According to r2SCAN+U+rVV10, MnAg<sub>2</sub>Br<sub>6</sub> [#58] has a net magnetization of 0.34 Bohr magnetons per atom.
At the r2SCAN level, Zr<sub>4</sub>BN<sub>2</sub> [#63] shows an average net Bader charge per Zr atom of 1.50 e, an average net Bader charge per B atom of -2.09 e and an average net Bader charge per N atom of -1.96 e.